Relaxed structures from a DFT study of a Ga vacancy near the interface of Al2O3 on Ga-terminated GaAs(001)

They can include metastable forms and reference structures, such as a clean host or a free molecule. Learned potentials proposed many of the starting structures, and made any amorphous part.

A periodic cell (Al56As48Ga55H2O95, net moment 1 μB), relaxed in r2SCAN:
256
Lattice="11.3358 0 0 0 11.3358 0 -0.0466 0.1965 31.2178" pbc="T T T"
Ga 8.672 8.691 0.174
Ga 2.583 8.822 0.242
Ga 8.169 2.745 0.286
O 1.762 4.109 0.263
Ga 5.793 5.509 0.349
Ga 0.135 11.257 0.317
Ga 5.278 0.474 0.499
Ga 2.877 2.903 0.982
As 9.819 4.295 1.392
As 1.264 7.155 1.476
As 7.066 7.271 1.495
As 4.107 10.061 1.703
As 9.898 10.061 1.742
As 1.341 1.339 1.908
As 6.965 1.461 1.889
As 4.369 4.442 1.969
Ga 8.458 5.741 2.921
Ga 11.223 2.968 2.987
Ga 2.687 5.844 3.035
Ga 5.609 8.614 3.001
Ga 11.296 8.533 3.051
Ga 8.449 0.042 3.197
Ga 5.701 2.967 3.34
Ga 2.783 11.348 3.292
As 1.32 4.354 4.444
As 9.844 7.128 4.442
As 4.152 7.24 4.445
As 9.842 1.567 4.495
As 6.992 9.964 4.527
As 4.196 1.51 4.61
As 7.129 4.441 4.569
As 1.321 9.922 4.575
Ga 11.251 0.098 5.888
Ga 2.725 2.951 5.926
Ga 11.255 5.747 5.899
Ga 5.57 5.819 5.871
Ga 8.432 8.539 5.899
Ga 5.618 0.082 5.979
Ga 8.47 2.955 5.965
Ga 2.78 8.576 5.973
As 1.321 1.499 7.324
As 4.167 4.392 7.294
As 1.337 7.154 7.341
As 6.979 7.181 7.336
As 9.84 10.006 7.291
As 7.033 1.533 7.352
As 9.869 4.35 7.373
As 4.181 10.012 7.373
Ga 8.458 0.09 8.732
Ga 5.582 2.98 8.713
Ga 8.389 5.752 8.739
Ga 11.262 8.609 8.729
Ga 2.747 0.099 8.755
Ga 11.246 2.888 8.766
Ga 2.745 5.749 8.763
Ga 5.598 8.606 8.785
As 4.161 1.573 10.108
As 1.325 4.298 10.144
As 9.802 7.195 10.106
As 7.051 10.036 10.15
As 9.836 1.48 10.209
As 6.997 4.343 10.189
As 4.141 7.196 10.174
As 1.323 10.025 10.182
Ga 5.652 0.208 11.464
Ga 11.168 5.705 11.465
Ga 2.716 2.893 11.589
Ga 8.392 2.881 11.626
Ga 5.566 5.794 11.574
Ga 2.722 8.602 11.617
Ga 8.457 8.615 11.582
Ga 11.269 0.09 11.655
As 4.232 10.177 12.827
As 4.132 4.34 12.929
As 1.193 7.08 12.892
As 9.815 4.332 12.976
As 7.01 7.224 12.959
As 1.34 1.504 13.099
As 6.96 1.508 13.079
As 9.885 9.965 13.078
Ga 5.652 8.808 14.242
Ga 2.639 5.688 14.29
Ga 2.904 0.129 14.44
Ga 8.287 5.657 14.361
Ga 5.498 3.016 14.452
Ga 11.285 3.022 14.488
Ga 11.203 8.408 14.49
Ga 8.449 11.371 14.469
As 3.763 7.647 15.24
As 1.973 9.399 15.503
As 9.703 1.669 15.762
As 6.627 4.669 15.796
As 9.627 6.994 15.918
As 4.065 1.665 15.963
As 1.389 4.373 15.974
As 7.033 9.997 15.968
Ga 8.02 3.058 16.856
Ga 5.774 0.414 17.126
Ga 0.062 5.941 17.324
Ga 7.916 8.096 17.422
Ga 4.54 7.106 17.45
Ga 2.38 2.711 17.668
O 6.912 1.781 17.872
H 4.161 5.68 17.866
Ga 1.882 9.141 17.876
O 0.646 7.626 17.974
O 6.262 7.59 18.207
O 1.379 1.371 18.296
O 3.683 8.536 18.258
O 0.116 10.189 18.278
O 8.664 3.682 18.461
O 4.866 11.09 18.638
Al 10.829 8.675 18.795
O 11.261 5.006 18.923
O 9.148 8.141 18.915
O 2.934 3.897 19.032
Al 1.004 11.413 19.413
Al 7.576 2.381 19.464
O 2.263 10.14 19.468
Al 3.961 9.723 19.582
Al 10.038 3.812 19.668
Al 5.298 0.677 20.043
Al 5.961 7.61 20.014
O 6.395 3.682 20.097
Al 1.399 4.71 20.127
O 9.18 2.245 20.246
Al 4.424 3.925 20.178
O 6.993 0.72 20.303
O 1.934 6.584 20.292
O 0.367 3.152 20.411
O 5.051 5.884 20.365
O 7.46 6.811 20.513
O 6.334 9.327 20.542
O 11.153 8.46 20.57
O 10.844 11.252 20.644
O 4.381 2.086 20.655
Al 8.927 7.725 20.711
Al 7.26 5.087 20.847
O 4.253 8.249 20.797
O 9.074 4.794 20.903
Al 3.524 6.547 21.024
O 1.823 0.844 21.11
O 4.354 10.864 21.105
O 3.084 4.606 21.318
O 8.813 9.37 21.321
Al 7.454 10.546 21.283
Al 9.785 1.127 21.35
Al 0.605 7.034 21.399
Al 10.504 9.81 21.6
Al 3.432 0.988 21.725
Al 0.949 2.211 21.736
O 0.333 5.286 21.656
Al 5.115 9.32 22.144
O 9.849 7.055 22.157
O 8.595 0.321 22.272
Al 10.018 5.204 22.418
O 10.803 1.797 22.648
O 6.793 5.157 22.57
O 2.117 2.792 22.923
O 3.571 6.637 22.863
O 6.503 10.367 22.893
O 1.044 7.676 23.001
O 6.082 7.876 22.987
Al 2.933 4.443 23.079
O 6.693 2.102 23.289
Al 5.404 6.184 23.304
O 10.848 9.773 23.308
O 4.028 0.797 23.379
O 9.059 3.811 23.368
O 3.707 9.395 23.406
Al 7.276 3.767 23.56
O 4.6 4.418 23.608
Al 7.691 0.351 23.802
Al 10.648 7.532 23.85
Al 2.635 7.936 23.79
Al 9.881 2.408 24.035
O 10.695 5.753 24.063
Al 7.167 8.868 24.073
O 1.563 0.681 24.344
Al 5.338 1.58 24.258
Al 3.122 10.872 24.394
Al 0.443 10.674 24.493
O 2.028 4.463 24.633
O 8.294 10.175 24.578
Al 1.559 2.569 24.674
O 8.81 7.786 24.706
O 8.787 1.379 24.894
O 11.175 3.037 25.025
O 1.837 9.634 24.96
O 5.319 6.292 25.059
O 6.445 0.501 25.24
O 6.802 4.184 25.193
Al 4.995 4.452 25.382
O 4.631 2.632 25.457
Al 10.897 4.761 25.454
O 2.355 7.173 25.477
Al 9.527 9.368 25.517
O 11.059 8.168 25.557
O 6.124 8.952 25.602
O 10.671 10.756 25.852
O 4.019 11.368 25.887
Al 2.265 5.468 26.078
Al 1.367 8.459 26.224
Al 5.865 7.33 26.331
O 2.049 2.3 26.425
O 9.4 5.112 26.361
Al 5.675 10.516 26.374
Al 7.811 1.149 26.458
Al 8.966 7.084 26.521
Al 3.716 1.697 26.588
Al 7.602 4.558 26.739
O 3.796 4.864 26.662
O 0.639 5.226 26.796
O 7.342 6.496 26.826
O 7.937 2.778 27.081
O 8.899 8.905 27.106
O 4.634 7.233 27.586
Al 10.562 11.081 27.577
O 6.7 11.478 27.635
O 2.106 9.026 27.744
O 9.096 0.674 27.829
Al 0.879 2.297 27.812
O 6.076 4.518 27.845
O 4.841 9.835 27.841
O 10.691 3.156 28.029
O 9.956 6.912 28.01
O 0.72 0.552 28.053
Al 10.416 5.173 28.13
O 4.376 1.659 28.199
Al 4.539 5.538 28.276
Al 3.759 8.534 28.388
Al 9.031 2.658 28.468
O 11.029 9.69 28.532
O 8.654 4.515 28.797
Al 9.673 8.543 28.779
Al 4.862 11.304 28.778
Al 1.447 10.351 28.931
O 1.888 2.843 29.148
O 3.041 5.403 29.103
Al 7.716 11.448 29.239
Al 6.975 4.869 29.327
O 3.051 11.289 29.3
Al 3.169 1.718 29.529
O 0.117 5.351 29.606
O 8.438 9.832 29.723
Al 1.735 4.589 29.804
O 5.699 6.047 29.753
O 8.297 1.841 29.905
O 3.512 8.483 30.064
O 6.029 11.441 30.1
H 10.774 0.955 30.399
O 9.792 7.718 30.483
O 1.19 10.15 30.715
O 6.906 4.227 30.956
O 3.968 1.981 31.053
Ga 10.868 6.259 31.157

A periodic cell (Al56As48Ga55H2O95, charge -2, net moment 1 μB), relaxed in r2SCAN:
256
Lattice="11.3358 0 0 0 11.3358 0 -0.0466 0.1965 31.2178" pbc="T T T"
O 1.724 4.122 0.239
Ga 8.684 8.701 0.167
Ga 2.61 8.823 0.187
Ga 8.156 2.775 0.288
Ga 5.777 5.561 0.311
Ga 0.154 11.25 0.276
Ga 5.257 0.49 0.513
Ga 2.853 2.928 0.958
As 9.82 4.322 1.379
As 1.275 7.184 1.464
As 7.065 7.296 1.491
As 4.093 10.065 1.701
As 9.905 10.086 1.727
As 1.327 1.354 1.888
As 6.953 1.488 1.895
As 4.356 4.473 1.934
Ga 8.458 5.766 2.906
Ga 11.215 2.986 2.975
Ga 2.689 5.866 3.027
Ga 5.608 8.633 3
Ga 11.298 8.561 3.036
Ga 8.45 0.068 3.187
Ga 2.768 0.031 3.274
Ga 5.687 3.005 3.321
As 1.319 4.371 4.433
As 9.845 7.153 4.427
As 9.842 1.589 4.496
As 4.156 7.253 4.452
As 6.995 9.985 4.52
As 4.186 1.533 4.586
As 7.124 4.468 4.557
As 1.312 9.951 4.572
Ga 11.248 0.124 5.902
Ga 2.724 2.966 5.918
Ga 5.58 5.834 5.888
Ga 11.255 5.772 5.885
Ga 8.435 8.559 5.896
Ga 5.61 0.107 5.961
Ga 8.463 2.981 5.958
Ga 2.775 8.604 5.963
As 1.326 1.528 7.336
As 7.023 1.554 7.337
As 4.171 4.389 7.295
As 1.333 7.182 7.326
As 6.995 7.204 7.345
As 9.838 10.023 7.297
As 9.867 4.381 7.36
As 4.174 10.041 7.36
Ga 8.438 0.11 8.724
Ga 5.581 2.974 8.739
Ga 2.75 5.775 8.736
Ga 11.264 8.628 8.745
Ga 2.75 0.119 8.775
Ga 11.25 2.938 8.766
Ga 8.414 5.779 8.765
Ga 5.588 8.63 8.773
As 1.326 4.369 10.137
As 4.147 7.201 10.146
As 9.832 7.216 10.149
As 7.021 10.063 10.14
As 9.829 1.509 10.165
As 4.169 1.562 10.153
As 6.997 4.365 10.184
As 1.339 10.027 10.194
Ga 11.252 0.121 11.616
Ga 5.617 0.152 11.556
Ga 8.402 2.906 11.603
Ga 2.722 2.965 11.565
Ga 5.567 5.818 11.582
Ga 11.249 5.786 11.56
Ga 2.743 8.576 11.633
Ga 8.417 8.64 11.57
As 4.102 4.416 12.946
As 4.247 10.03 12.917
As 1.321 1.577 13
As 9.838 4.351 12.951
As 1.293 7.139 13.035
As 6.975 7.261 12.97
As 9.843 10.008 13.006
As 6.979 1.534 13.06
Ga 8.363 5.761 14.293
Ga 2.773 11.387 14.28
Ga 5.454 3.015 14.379
Ga 8.442 11.4 14.446
Ga 11.283 3.051 14.464
Ga 2.754 5.772 14.515
Ga 11.213 8.559 14.486
Ga 5.592 8.674 14.493
As 4.106 1.496 15.728
As 6.8 4.56 15.703
As 1.543 9.871 15.687
As 9.855 1.56 15.791
As 9.745 7.015 15.819
As 3.974 7.438 15.817
As 1.374 4.324 16.022
As 7.132 10.01 15.983
Ga 0.235 0.148 16.91
Ga 8.122 2.947 16.903
Ga 5.774 0.38 17.108
Ga 5.494 6.223 17.235
Ga 2.555 2.487 17.388
Ga 0.093 6.005 17.38
Ga 8.27 8.178 17.395
O 0.743 7.617 17.831
O 6.931 1.763 17.856
O 1.33 1.176 18.119
O 6.632 7.524 18.061
H 5.035 5.339 18.42
O 11.031 10.517 18.389
O 8.6 3.703 18.492
O 4.733 11.086 18.466
O 3.537 3.351 18.598
O 9.469 8.218 18.836
Al 0.009 8.809 18.816
O 11.169 5.059 18.995
O 4.217 7.842 19.386
Al 7.456 2.323 19.51
O 1.824 9.817 19.527
Al 0.943 11.356 19.549
Al 9.935 3.818 19.698
Al 6.018 7.678 19.818
Al 5.2 0.315 19.989
Al 3.37 9.266 20.032
Al 4.419 3.476 20.061
O 6.313 3.689 20.151
O 6.894 0.587 20.27
O 9.083 2.207 20.254
O 0.309 3.135 20.349
Al 1.192 4.779 20.261
O 1.845 6.519 20.357
O 7.599 6.858 20.358
Al 9.088 7.76 20.551
O 11.159 8.496 20.628
O 4.455 1.815 20.733
O 6.128 9.275 20.674
Al 3.573 6.681 20.812
O 10.827 11.28 20.8
Al 7.195 5.187 20.858
O 1.783 0.887 20.984
O 3.102 4.422 20.978
O 9.026 4.76 20.969
O 5.324 6.241 20.986
O 4.098 10.677 21.081
O 8.757 9.349 21.281
Al 7.376 10.49 21.345
Al 9.674 1.119 21.404
Al 0.538 7.041 21.484
O 3.453 8.338 21.64
Al 3.35 0.866 21.712
Al 0.862 2.203 21.704
Al 10.429 9.806 21.662
O 0.313 5.235 21.778
O 9.92 7.062 22.118
O 8.497 0.3 22.307
Al 5.003 9.333 22.308
Al 9.963 5.224 22.476
O 10.73 1.836 22.643
O 6.888 5.155 22.625
O 2.04 2.836 22.814
O 3.516 6.239 22.828
Al 2.976 4.442 22.871
O 6.403 10.416 22.926
Al 5.475 6.265 22.951
O 1.052 7.681 23.043
O 6.067 7.948 23.03
O 6.703 2.107 23.277
O 3.943 0.832 23.366
O 9.094 3.839 23.449
O 4.599 3.867 23.414
O 10.821 9.759 23.365
Al 2.778 7.841 23.504
Al 7.334 3.757 23.581
O 3.783 9.428 23.738
Al 5.047 2.132 23.835
Al 7.558 0.41 23.857
Al 10.687 7.583 23.898
Al 9.899 2.418 24.091
O 10.66 5.803 24.105
Al 7.149 8.918 24.087
O 1.502 0.777 24.281
O 8.296 10.188 24.516
Al 0.399 10.758 24.525
Al 3.107 10.913 24.525
Al 1.593 2.635 24.631
O 2.19 4.436 24.553
O 8.829 7.804 24.709
O 5.237 6.186 24.784
O 8.754 1.436 24.914
O 11.212 3.093 25.024
O 1.763 9.848 25.127
O 6.746 4.149 25.174
Al 4.928 4.426 25.249
O 2.412 7.222 25.346
O 6.501 0.454 25.352
O 4.657 2.622 25.478
Al 10.866 4.796 25.479
Al 9.515 9.404 25.497
O 11.081 8.212 25.59
O 6.108 8.921 25.593
O 10.582 10.838 25.847
Al 2.304 5.521 25.949
O 3.996 11.375 25.992
Al 5.752 7.248 26.121
Al 1.435 8.478 26.151
O 2.079 2.319 26.405
O 9.373 5.095 26.404
Al 5.671 10.52 26.354
Al 7.742 1.178 26.475
Al 8.888 7.116 26.502
Al 3.757 1.705 26.599
O 3.83 4.911 26.604
Al 7.545 4.549 26.691
O 0.693 5.275 26.723
O 7.26 6.465 26.657
O 7.933 2.808 27.116
O 8.867 8.928 27.092
O 4.623 7.216 27.494
Al 10.541 11.112 27.574
O 6.656 0.193 27.748
O 2.127 8.987 27.742
Al 0.898 2.31 27.771
O 9.076 0.701 27.869
O 6.113 4.525 27.88
O 4.888 9.825 27.86
O 0.719 0.564 28.025
O 10.705 3.173 28.016
O 9.853 6.913 28.015
O 4.398 1.707 28.226
Al 10.36 5.184 28.152
Al 4.58 5.538 28.231
Al 3.798 8.53 28.357
Al 9.045 2.659 28.48
O 11.019 9.709 28.512
Al 4.938 11.336 28.746
Al 9.658 8.568 28.755
O 8.707 4.508 28.905
Al 1.467 10.351 28.869
O 1.88 2.833 29.142
O 3.153 5.316 29.155
Al 7.013 4.89 29.346
O 3.072 11.285 29.263
Al 7.716 11.475 29.273
Al 3.173 1.709 29.516
O 0.157 5.401 29.561
O 5.774 6.125 29.727
O 8.441 9.846 29.734
Al 1.759 4.584 29.771
O 8.309 1.861 29.942
O 3.551 8.426 30.046
O 6.027 11.448 30.157
H 10.783 0.951 30.371
O 9.815 7.741 30.48
O 1.211 10.149 30.671
O 6.873 4.244 30.972
O 3.933 1.978 31.065
Ga 10.898 6.277 31.13

A periodic cell (Al56As48Ga55H2O95, charge -3), relaxed in r2SCAN:
256
Lattice="11.3358 0 0 0 11.3358 0 -0.0466 0.1965 31.2178" pbc="T T T"
O 1.737 4.115 0.217
Ga 8.681 8.697 0.163
Ga 2.613 8.812 0.187
Ga 8.157 2.766 0.284
Ga 5.778 5.543 0.309
Ga 0.155 11.239 0.282
Ga 5.255 0.479 0.509
Ga 2.849 2.92 0.963
As 9.82 4.309 1.376
As 1.275 7.171 1.46
As 7.065 7.28 1.488
As 4.094 10.053 1.701
As 9.905 10.071 1.728
As 1.325 1.343 1.893
As 6.955 1.472 1.887
As 4.358 4.457 1.938
Ga 8.456 5.747 2.919
Ga 11.207 2.967 2.992
Ga 2.686 5.848 3.036
Ga 11.296 8.54 3.045
Ga 5.604 8.613 3.009
Ga 8.444 0.049 3.194
Ga 5.685 2.98 3.329
Ga 2.765 11.35 3.284
As 1.316 4.35 4.442
As 9.845 7.13 4.435
As 9.833 1.567 4.504
As 4.148 7.234 4.457
As 6.993 9.964 4.527
As 4.187 1.508 4.596
As 7.12 4.441 4.564
As 1.309 9.93 4.578
Ga 11.239 0.097 5.92
Ga 2.722 2.938 5.938
Ga 11.253 5.747 5.91
Ga 5.567 5.805 5.9
Ga 8.432 8.534 5.914
Ga 5.604 0.078 5.987
Ga 8.453 2.952 5.981
Ga 2.765 8.577 5.982
As 1.32 1.496 7.344
As 4.166 4.36 7.313
As 6.983 7.174 7.345
As 9.834 9.993 7.315
As 7.018 1.521 7.361
As 9.861 4.352 7.374
As 1.33 7.154 7.351
As 4.168 10.005 7.377
Ga 2.736 0.078 8.799
Ga 8.428 0.068 8.763
Ga 5.572 2.942 8.774
Ga 11.247 2.905 8.789
Ga 2.748 5.743 8.777
Ga 8.392 5.747 8.779
Ga 5.58 8.586 8.803
Ga 11.256 8.597 8.784
As 4.148 1.523 10.166
As 9.83 1.474 10.183
As 1.306 4.345 10.16
As 6.992 4.337 10.209
As 4.157 7.156 10.189
As 9.79 7.193 10.157
As 1.342 9.985 10.23
As 7.004 10.017 10.168
Ga 5.574 0.093 11.587
Ga 2.702 2.927 11.584
Ga 8.401 2.872 11.631
Ga 11.204 5.772 11.577
Ga 8.387 8.593 11.63
Ga 11.243 0.082 11.654
Ga 5.573 5.775 11.658
Ga 2.755 8.532 11.694
As 1.329 1.527 13.026
As 6.966 1.481 13.04
As 4.127 4.308 12.973
As 9.831 4.314 12.985
As 1.274 7.081 13.036
As 4.277 9.953 12.994
As 9.823 9.973 13.036
As 7.008 7.183 13.071
Ga 2.75 11.317 14.316
Ga 5.541 2.966 14.448
Ga 8.318 5.601 14.437
Ga 11.254 2.986 14.483
Ga 2.78 5.687 14.495
Ga 11.275 8.598 14.493
Ga 8.411 11.399 14.458
Ga 5.666 8.593 14.65
As 3.619 7.678 15.533
As 4.106 1.422 15.757
As 9.748 1.592 15.832
As 9.79 7.024 15.828
As 1.496 9.929 15.796
As 6.621 4.604 15.853
As 1.369 4.279 16.02
As 7.179 10.011 16.058
Ga 0.145 0.206 16.885
Ga 7.988 2.967 16.852
Ga 5.704 0.278 17.203
Ga 2.577 2.482 17.374
Ga 0.102 5.995 17.355
Ga 8.36 8.153 17.455
Ga 3.072 7.103 17.768
O 6.846 1.721 17.91
O 1.112 7.521 17.934
O 1.294 1.232 18.119
O 6.733 7.819 18.133
H 3.095 5.62 18.282
O 11.091 10.483 18.405
O 8.612 3.647 18.472
O 3.71 3.2 18.568
O 4.653 10.954 18.7
O 9.742 8.061 18.823
Al 0.261 8.823 18.847
O 11.194 5.112 19.003
O 4.096 7.948 19.197
Al 7.489 2.364 19.471
O 1.942 9.879 19.451
Al 0.986 11.393 19.503
Al 9.96 3.825 19.665
Al 6.11 7.718 19.744
Al 3.617 9.59 19.851
Al 5.205 0.474 20.102
Al 4.443 3.527 20.061
O 6.339 3.754 20.11
O 6.911 0.617 20.301
O 9.08 2.246 20.293
O 0.314 3.177 20.333
Al 1.227 4.819 20.26
O 1.869 6.571 20.403
O 7.65 6.876 20.376
Al 9.162 7.747 20.491
O -0.009 8.584 20.667
O 6.076 9.29 20.666
Al 7.268 5.199 20.802
O 5.289 6.354 20.843
Al 3.571 6.866 20.793
O 10.869 11.333 20.799
O 1.821 0.928 20.949
O 4.495 1.939 20.872
O 9.077 4.789 20.95
O 3.067 4.394 20.955
O 8.799 9.364 21.163
O 4.147 10.833 21.208
Al 7.389 10.481 21.307
Al 9.686 1.134 21.401
Al 0.58 7.088 21.52
O 3.554 8.482 21.527
Al 10.463 9.838 21.622
Al 0.863 2.217 21.661
Al 3.325 1.007 21.81
O 0.376 5.252 21.806
O 9.995 7.096 22.073
O 8.537 0.269 22.3
Al 4.992 9.384 22.284
O 6.849 5.174 22.549
Al 10.015 5.249 22.455
O 10.742 1.874 22.632
O 2.091 2.787 22.785
Al 2.984 4.456 22.828
O 3.546 6.303 22.775
Al 5.481 6.321 22.903
O 6.438 10.425 22.915
O 6.085 7.981 23.009
O 1.097 7.701 23.087
O 6.731 2.135 23.259
O 4.593 3.878 23.425
O 9.1 3.881 23.427
O 10.813 9.743 23.352
O 3.951 0.873 23.455
Al 7.338 3.8 23.531
Al 2.805 7.859 23.566
Al 7.577 0.423 23.833
O 3.794 9.429 23.757
Al 5.092 2.147 23.874
Al 10.706 7.632 23.893
Al 9.899 2.452 24.07
O 10.662 5.844 24.093
Al 7.14 8.958 24.072
O 1.491 0.772 24.269
O 2.177 4.455 24.5
O 8.294 10.211 24.535
Al 0.399 10.748 24.512
Al 3.115 10.923 24.545
Al 1.597 2.633 24.6
O 8.849 7.827 24.696
O 5.242 6.221 24.752
O 8.768 1.453 24.894
O 11.221 3.117 25
O 6.771 4.197 25.132
O 1.769 9.854 25.137
Al 4.949 4.46 25.225
O 6.496 0.484 25.322
O 2.433 7.234 25.362
O 4.722 2.658 25.515
Al 10.873 4.82 25.456
Al 9.512 9.417 25.499
O 11.09 8.225 25.6
O 6.111 8.946 25.584
O 10.586 10.844 25.837
Al 2.307 5.519 25.922
O 4 11.394 26.016
Al 5.761 7.269 26.103
Al 1.439 8.486 26.165
Al 5.68 10.543 26.349
Al 7.748 1.193 26.449
O 2.094 2.339 26.376
O 9.383 5.108 26.388
Al 8.9 7.129 26.487
Al 3.778 1.738 26.598
O 3.837 4.931 26.57
O 7.269 6.483 26.635
Al 7.555 4.566 26.666
O 0.705 5.283 26.698
O 7.936 2.822 27.09
O 8.868 8.935 27.09
O 4.639 7.229 27.482
Al 10.548 11.124 27.563
O 6.662 0.206 27.723
Al 0.905 2.321 27.744
O 2.136 8.993 27.748
O 9.08 0.713 27.846
O 6.117 4.54 27.847
O 4.899 9.832 27.858
O 0.727 0.575 28.005
O 10.707 3.179 27.993
O 9.861 6.921 28.003
Al 10.355 5.188 28.144
O 4.399 1.724 28.232
Al 4.581 5.549 28.21
Al 3.811 8.536 28.356
Al 9.046 2.661 28.459
O 11.022 9.72 28.503
Al 4.93 11.346 28.738
Al 9.661 8.575 28.752
O 8.704 4.512 28.884
Al 1.469 10.357 28.868
O 1.882 2.84 29.118
O 3.137 5.33 29.109
Al 7.005 4.88 29.329
O 3.07 11.292 29.251
Al 7.714 11.48 29.26
Al 3.167 1.715 29.514
O 0.152 5.398 29.55
O 5.76 6.106 29.718
O 8.443 9.852 29.724
Al 1.76 4.589 29.753
O 8.309 1.863 29.92
O 3.563 8.428 30.043
O 6.027 11.453 30.14
H 10.79 0.935 30.366
O 9.814 7.741 30.468
O 1.218 10.144 30.665
O 6.871 4.229 30.951
O 3.927 1.969 31.064
Ga 10.895 6.272 31.129
